DFT results

Task: estimate the r2SCAN meta-GGA result for TiIrCu (Cmcm).
Answer: average Ti Bader charge 1.55 e, average Ir Bader charge -1.52 e and average Cu Bader charge -0.03 e

Task: estimate the r2SCAN meta-GGA result for ZnZr2P (Amm2, no. 38).
Answer: real part of the dielectric function at 633 nm 1.8 and ε2 at 633 nm 16